crystal & space group & functional & result \\
\hline
antifluorite CMg$_{2}$ & - & PBEsol+D3 & Voigt–Reuss–Hill shear modulus 86.02 GPa; Young's modulus (Voigt–Reuss–Hill average) 200.7 GPa; C$_{11}$ 290.8 GPa; C$_{12}$ 5.05 GPa; C$_{44}$ 60.48 GPa; Poisson's ratio (Voigt–Reuss–Hill average) 0.167 \\
tetragonal AlCd$_{2}$Rh$_{4}$Ti & P4/mmm, tetragonal & PET-MAD-S 1.6 (machine-learned potential) & Voigt–Reuss–Hill shear modulus 64.49 GPa; Young's modulus (Voigt–Reuss–Hill average) 172.2 GPa; C$_{11}$ 266.1 GPa; C$_{12}$ 115.0 GPa; C$_{13}$ 139.6 GPa; C$_{33}$ 244.3 GPa \\